Computed values

Q: What does PBEsol+DMFT give for Li$_{10}$CuAgO$_8$ (#12)?
A: The calculated energy band gap is 1.9 eV.

Task: estimate the r2SCAN meta-GGA result for neutral V$_{Al}$ (next to 6 Al, 2 Pt and 6 Rh) in Rh$_5$PtAl$_6$ (#65) (36-atom cell).
Answer: average DOS within approximately ±0.4 eV of the Fermi level 0.271 states/eV per atom

Task: estimate the r2SCAN meta-GGA result for neutral V$_{S}$ (site 1 of 2) in BaHf$_4$S$_8$ (#166) (26-atom cell).
Answer: average DOS within approximately ±0.4 eV of the Fermi level 0.412 states/eV per atom

Q: What does r2SCAN meta-GGA give for Sc$_4$PS$_4$(110) (#87) (17.3 Å film)?
A: The average nearest-neighbor distance is 2.517 Å, the distance between the top and bottom atomic planes of the slab is 17.12 Å and the min. internuclear distance is 2.412 Å.

Q: What does HSE06 hybrid DFT give for neutral V$_{Ir}$ (5-fold site) in La$_2$Ir$_3$ZnGe$_4$ (#21) (30-atom cell, from the pure elements) (remark: doubtful: it includes the strain energy of another functional's geometry)?
A: The E$_{form}$ is 1.6 eV.

Task: estimate the HSEsol result for NbTi2SnS8 (C2).
Answer: average DOS within approximately ±0.4 eV of the Fermi level 0.234 states/eV per atom

Q: What does DFT (PBEsol) give for a (010) surface slab of Ag$_3$O$_4$ (about 9 Å thick, with S for the outermost O)?
A: The work function Φ is 5.8 eV.

Task: estimate the r2SCAN meta-GGA result for Bi$_{Sn}$ in CrRh$_2$Sn (#139) (1 in 8).
Answer: average DOS within approximately ±0.4 eV of the Fermi level 0.506 states/eV per atom, spin polarisation near the Fermi level 0.48 %, net μ$_{spin}$ per cell 0.472 Bohr magnetons and highest spin moment of any atom 3.314 Bohr magnetons

Task: estimate the r2SCAN meta-GGA result for Y substituting for Ca in cubic CaSiO3 perovskite (Pm-3m) (12.5% Y) (remark: doubtful).
Answer: net μ$_{spin}$ per cell 0.105 Bohr magnetons and highest spin moment of any atom 0.025 Bohr magnetons

Task: estimate the DFT (PBEsol) result for a neutral Sr vacancy in Sr2CuF6 (Cmce) (36-atom cell) (remark: doubtful).
Answer: net μ$_{spin}$ per cell 2 Bohr magnetons

Task: estimate the r2SCAN meta-GGA result for As$_{S}$ in Cd$_2$HgS$_2$Se (#119) (1 in 10) (remark: doubtful).
Answer: net μ$_{spin}$ per cell 0.258 Bohr magnetons and highest spin moment of any atom 0.049 Bohr magnetons

Task: estimate the r2SCAN meta-GGA result for Mn substituting for Ta in C14 TaCo2 (P63/mmc) (1 in 12).
Answer: substitutional energy -0.3 eV

Q: What does r²SCAN+D3(BJ) give for neutral W$_{i}$ in V$_2$WMoS$_8$ (#187) (36-atom cell)?
A: The average DOS within approximately ±0.4 eV of the Fermi level is 0.256 states/eV per atom, the spin polarisation near the Fermi level is -22.95 %, the net μ$_{spin}$ per cell is 2.881 Bohr magnetons and the highest spin moment of any atom is 0.901 Bohr magnetons.

Task: estimate the r²SCAN+SOC result for Cd$_{Mg}$ (next to 4 Mg and 12 Zn) in Mg$_3$TiZn$_8$ (#156) (1 in 9).
Answer: average DOS within approximately ±0.4 eV of the Fermi level 0.467 states/eV per atom

Task: estimate the HSE06 hybrid DFT result for CrTiTaC$_3$ (#8) (remark: doubtful).
Answer: average DOS within approximately ±0.4 eV of the Fermi level 0.098 states/eV per atom and highest spin moment of any atom 2.378 Bohr magnetons

Q: What does TASK give for Fr$_2$CuF$_5$ (#123)?
A: The average DOS within approximately ±0.4 eV of the Fermi level is 0.281 states/eV per atom, the spin polarisation near the Fermi level is 48.56 % and the highest spin moment of any atom is 1.000 Bohr magnetons.

Task: estimate the DFT-LDA result for Zr$_3$S$_4$Te$_2$ (#156).
Answer: average DOS within approximately ±0.4 eV of the Fermi level 0.269 states/eV per atom

Q: What does vdW-DF3-opt1 give for a sheet of NbTeI3 (P2/c) (1 layer)?
A: The electron affinity (EA) is 4.7 eV.

Q: What does MACE-MPA-0 (machine-learned potential) give for CrTiHfN3 (P3m1) (remark: not the ground state)?
A: The elastic stiffness constant C$_{44}$ is 122.5 GPa, the Poisson's ratio (Hill) is 0.296, the polycrystalline longitudinal sound velocity is 6.640 km s⁻¹, the aggregate shear-wave velocity V$_S$ is 3.573 km s⁻¹ and the Debye temperature from elastic constants is 555.4 K.

Q: What does HSE06 hybrid DFT give for SrCuP(11-20) (#187) (18.2 Å film) (remark: doubtful)?
A: The electron affinity (EA) is 2.8 eV.

Q: What does DFT-LDA give for a 2D slab of Mo$_2$VS$_3$Se$_3$ (#8) (2 layers) (remark: doubtful)?
A: The work function Φ is 5.8 eV.

Q: What does TASK give for CoPt$_4$Zn(110) (#123) (7.7 Å film)?
A: The average DOS within approximately ±0.2 eV of the Fermi level is 0.697 states/eV per atom, the spin polarisation near the Fermi level is -33.02 % and the highest spin moment of any atom is 2.381 Bohr magnetons.

Task: estimate the r2SCAN meta-GGA result for WMo$_9$(101) (#123) (9.2 Å film).
Answer: average nearest-neighbor distance 2.609 Å, distance between the top and bottom atomic planes of the slab 8.262 Å and min. internuclear distance 2.523 Å

Q: What does r2SCAN meta-GGA give for MgZnTe$_2$(010) (#33) (17.7 Å film)?
A: The surface energy per unit area is 0.3 J m-2.